Computed values

## the reaction CH3C(O)2CHC(CH3)O* + O* → CH3C(O)2CHC(CH2)O* + OH* on Mo(111)
harmonic transition-state theory on rev-vdW-DF2 results
remark: this method missed its lab check on barriers
log10 of the forward rate constant in s⁻¹ at 200 °C, per site at unit coverages: 7.7
log10 of the forward rate constant in s⁻¹ at 300 °C, per site at unit coverages: 8.5
log10 of the forward rate constant in s⁻¹ at 400 °C, per site at unit coverages: 9.2
log10 k_b (s⁻¹ per site, unit coverages) at 300 °C: 10.9